First-principles data

Pd₅Ag₂(100) surface (space group C2/c), 12.3 Å thick
functional: HISS
remark: doubtful: it includes the strain energy of another functional's geometry
surface energy: 1.51 J/m²

TaZn2Al5 (space group C2/m), Ni substituting for Zn, 25% Ni
functional: hybrid DFT (HSE06)
density of states within about 0.4 eV of the Fermi level: 0.264 states/eV per atom